DFT results

r2SCAN+rVV10 predicts that (0001)-oriented wurtzite-type Zn0.67Mg0.33O between W-terminated WN(0001) electrodes at zero bias (8 cation planes thick, ordered alloy with zigzag chains of the rarer cation, NiAs-type WN strained to fit the film, single domain, at the interface that the polarization points toward) (remark: not checked against measurements; an interface reacted; the film reconstructed here) has an areal density of contacts from the film's Mg to the electrode's W of 11.0 per nm², a shortest length of contacts from the film's Mg to the electrode's W of 3.01 Å and a mean length of contacts from the film's Mg to the electrode's W of 3.07 Å.